r²SCAN run on intermetallic Sc3Co2Ag3 (P-62m) finished: elastic constant C33 = 125.0 GPa, elastic constant C44 = 39.47 GPa, Poisson's ratio (Hill average) = 0.334, longitudinal speed of sound in a polycrystal = 4.686 km/s, transverse speed of sound in a polycrystal = 2.338 km/s, elastic Debye temperature = 303.6 K
r²SCAN run on Ta2Cu2C (R-3m) finished: elastic constant C33 = 254.9 GPa, elastic constant C44 = 87.97 GPa, Poisson's ratio (Hill average) = 0.314, longitudinal speed of sound in a polycrystal = 4.892 km/s, transverse speed of sound in a polycrystal = 2.546 km/s, elastic Debye temperature = 355.9 K
PBEsol run on Zr2PtCo3Si4 (zirconium platinum cobalt silicide) (P-4m2) finished: elastic constant C33 = 317.1 GPa, elastic constant C44 = 97.47 GPa, Poisson's ratio (Hill average) = 0.311, longitudinal speed of sound in a polycrystal = 6.298 km/s, transverse speed of sound in a polycrystal = 3.300 km/s, elastic Debye temperature = 458.8 K
PBEsol run on W2IrCo2Si4 (tungsten iridium cobalt silicide) (P3m1) finished: elastic constant C33 = 343.9 GPa, elastic constant C44 = 76.77 GPa, Poisson's ratio (Hill average) = 0.333, longitudinal speed of sound in a polycrystal = 5.678 km/s, transverse speed of sound in a polycrystal = 2.838 km/s, elastic Debye temperature = 389.1 K
r²SCAN run on CsAcSe2 (P63/mmc) finished: elastic constant C33 = 50.48 GPa, elastic constant C44 = 16.20 GPa, Poisson's ratio (Hill average) = 0.268, longitudinal speed of sound in a polycrystal = 3.123 km/s, transverse speed of sound in a polycrystal = 1.758 km/s, elastic Debye temperature = 171.9 K
PBEsol run on CdCsCl2Br (P4/mmm) finished: elastic constant C33 = 60.15 GPa, elastic constant C44 = 11.10 GPa, Poisson's ratio (Hill average) = 0.304, longitudinal speed of sound in a polycrystal = 3.492 km/s, transverse speed of sound in a polycrystal = 1.854 km/s, elastic Debye temperature = 198.9 K
PBEsol run on Sr2Cu2BiSb (strontium copper bismuth antimonide) (P-4m2), cell parameters taken from Ca2Cu2BiSb finished: elastic constant C33 = 167.6 GPa, elastic constant C44 = 26.74 GPa, Poisson's ratio (Hill average) = 0.298, longitudinal speed of sound in a polycrystal = 4.168 km/s, transverse speed of sound in a polycrystal = 2.236 km/s, elastic Debye temperature = 261.7 K
PBEsol run on RhLaSiP (P4/nmm) finished: elastic constant C33 = 183.7 GPa, elastic constant C44 = 41.88 GPa, Poisson's ratio (Hill average) = 0.273, longitudinal speed of sound in a polycrystal = 5.398 km/s, transverse speed of sound in a polycrystal = 3.017 km/s, elastic Debye temperature = 372.5 K
PBEsol run on Pd6Si (palladium silicide) (P4/mmm), cell parameters taken from Au6Si finished: elastic constant C33 = 123.5 GPa, elastic constant C44 = 27.10 GPa, Poisson's ratio (Hill average) = 0.323, longitudinal speed of sound in a polycrystal = 3.559 km/s, transverse speed of sound in a polycrystal = 1.821 km/s, elastic Debye temperature = 235.3 K
PBEsol run on intermetallic TiNi4Al5 (P4/mmm) finished: elastic constant C33 = 214.9 GPa, elastic constant C44 = 126.4 GPa, Poisson's ratio (Hill average) = 0.281, longitudinal speed of sound in a polycrystal = 6.917 km/s, transverse speed of sound in a polycrystal = 3.819 km/s, elastic Debye temperature = 545.5 K
r²SCAN+D3(BJ) run on Ca4PdCuZn2 (P-6m2) finished: elastic constant C33 = 37.55 GPa, elastic constant C44 = 10.64 GPa, Poisson's ratio (Hill average) = 0.326
PBEsol run on intermetallic Sr2NiAu (P63/mmc) finished: elastic constant C33 = 30.37 GPa, elastic constant C44 = 5.70 GPa, Poisson's ratio (Hill average) = 0.334, longitudinal speed of sound in a polycrystal = 2.705 km/s, transverse speed of sound in a polycrystal = 1.351 km/s, elastic Debye temperature = 143.2 K